Computed values

aluminum niobate in Cmmm, (001)-plane biaxial strain: -1%; DFT-PBE; lowest optical phonon at the zone centre (negative if imaginary) -106.7 cm⁻¹; mean electronic relative permittivity 5.125; long-wavelength refractive index (mean over directions) 2.264
LiC6 in P6/mmm; GFN1-xTB (tight binding); lowest optical phonon at the zone centre (negative if imaginary) 192.2 cm⁻¹
PbSe, sheet, -0.5% uniaxial strain in its plane, at right angles to a shortest lattice vector; DFT-PBEsol; lowest optical phonon at the zone centre (negative if imaginary) 36.03 cm⁻¹
WCo₃PtFe₃ in P-4m2; MACE-MPA-0 (machine-learned potential); lowest optical phonon at the zone centre (negative if imaginary) 87.92 cm⁻¹
W₂VGe₂Si₄ in C2/m; PET-OMAD-S (machine-learned potential); lowest optical phonon at the zone centre (negative if imaginary) 145.4 cm⁻¹
lithium indium telluride in R3m; DFT-PBE; lowest optical phonon at the zone centre (negative if imaginary) 31.61 cm⁻¹
Hf₂Cd in I4/mmm; PET-OMAD-S (machine-learned potential); lowest optical phonon at the zone centre (negative if imaginary) 86.42 cm⁻¹
Tl2Ga2Se3Te in P3m1; PBE+D3(BJ); lowest optical phonon at the zone centre (negative if imaginary) 19.47 cm⁻¹
TiBiO₃ in Pm-3m; PET-OMat-S (machine-learned potential); lowest optical phonon at the zone centre (negative if imaginary) -86.07 cm⁻¹
hexagonal vanadium diboride, (0001) plane strained biaxially by -3%, remaining dimensions unchanged; DFT (r2SCAN); lowest optical phonon at the zone centre (negative if imaginary) 518.1 cm⁻¹
β-silicon nitride in P6₃/m, -1% uniaxial strain parallel to [1-100]; GFN1-xTB (tight binding); lowest optical phonon at the zone centre (negative if imaginary) 143.5 cm⁻¹
ordered Zr₀.₅Hf₀.₅O₂ in R-3m, in the ZrTiO₄ lattice; DFT-PBEsol; lowest optical phonon at the zone centre (negative if imaginary) 125.5 cm⁻¹; mean electronic relative permittivity 5.547; long-wavelength refractive index (mean over directions) 2.355; birefringence (extraordinary less ordinary index) 0.013
AlB2-type YB2 in P6/mmm, +0.8% biaxial strain in the (0001) plane; PET-OMat-S (machine-learned potential); lowest optical phonon at the zone centre (negative if imaginary) 339.8 cm⁻¹
CdAl in R-3m; optB88-vdW (remark: doubtful: the k-mesh, or the interpolation on it, may be too coarse); lowest optical phonon at the zone centre (negative if imaginary) 38.53 cm⁻¹
LiAgAu₂Br₈ in P-1; SevenNet-0+D3(BJ) (machine-learned potential); lowest optical phonon at the zone centre (negative if imaginary) 14.19 cm⁻¹
rhombohedral graphite (carbon) in R-3m; GFN1-xTB (tight binding); lowest optical phonon at the zone centre (negative if imaginary) 764.1 cm⁻¹
HgTe in P3221, +2% biaxial strain in the (0001) plane; DFT (r2SCAN); lowest optical phonon at the zone centre (negative if imaginary) 22.76 cm⁻¹
ZrSi₅N₈ in F-43m; DFT-PBEsol; lowest optical phonon at the zone centre (negative if imaginary) 226.8 cm⁻¹; mean electronic relative permittivity 6.422; long-wavelength refractive index (mean over directions) 2.534; birefringence (extraordinary less ordinary index) 0.000
ordered CdS₀.₅Se₀.₅ in P3m1, +1% uniaxial strain parallel to [0001]; DFT-PBE; lowest optical phonon at the zone centre (negative if imaginary) 37.08 cm⁻¹
zinc germanium nitride in P3m1, (0001) plane strained biaxially by +2.25%, remaining dimensions unchanged; DFT-PBEsol; lowest optical phonon at the zone centre (negative if imaginary) 121.7 cm⁻¹
InGa₂P₃ in I-4m2, -3.6% uniaxial strain parallel to [100]; DFT-PBEsol; lowest optical phonon at the zone centre (negative if imaginary) 69.08 cm⁻¹
ScIn₂GaO₆ in R3; DFT (LDA); lowest optical phonon at the zone centre (negative if imaginary) 146.2 cm⁻¹
Ba₃ZrSn₂O₉ in P4/mmm; rigid-ion Morse (force field); lowest optical phonon at the zone centre (negative if imaginary) 81.50 cm⁻¹
ordered GaP₀.₆As₀.₄ in R3m; DFT-PBE; lowest optical phonon at the zone centre (negative if imaginary) 49.81 cm⁻¹
CaGa2P2 in P63/mmc, at 1 GPa; DFT-PBE; lowest optical phonon at the zone centre (negative if imaginary) 54.77 cm⁻¹
LiBiTe₂ in R-3m; DFT-PBE; lowest optical phonon at the zone centre (negative if imaginary) 48.14 cm⁻¹
SnGe2SiO8 in Cmm2; rigid-ion Morse (force field); lowest optical phonon at the zone centre (negative if imaginary) 133.1 cm⁻¹
WMoS₂Se₂ in P-6m2, (0001) plane strained biaxially by +3%, remaining dimensions unchanged; GFN1-xTB (tight binding) (remark: doubtful: it relaxed to a cell whose proportions differ from the given one's by over 8%); lowest optical phonon at the zone centre (negative if imaginary) 19.84 cm⁻¹
Sr₂ZrRuO₆ in P4/mmm; MACE-MPA-0 (machine-learned potential) (remark: not the ground state); lowest optical phonon at the zone centre (negative if imaginary) -79.21 cm⁻¹
ordered W₀.₇₅Mo₀.₂₅O₃ in P4; SevenNet-0 (machine-learned potential); lowest optical phonon at the zone centre (negative if imaginary) -86.98 cm⁻¹
MgZnSeTe in Pmm2; PBEsol+U; lowest optical phonon at the zone centre (negative if imaginary) 53.05 cm⁻¹
titanium monosilicide in Cmmm, (001)-plane biaxial strain: -1.5%; DFT-PBE; lowest optical phonon at the zone centre (negative if imaginary) 135.0 cm⁻¹